First-principles data

AuPtW in P4/nmm, #129, (101) surface plane, 8.1-Å-thick slab / HSE06 / work function 5.10 eV